Computed values

PBEsol run on Hf2NbGa, (110) film, about 7 Å thick, with In for the outermost Ga finished: WF = 4.6 eV